| compound | space group | system | theory | D(E) averaged from about 0.2 eV below to about 0.2 eV above E_F [states/eV per atom] |
|---|---|---|---|---|
| PdYP | P63/mmc, hexagonal | +1% biaxial strain parallel to (0001) | WC | 0.361 |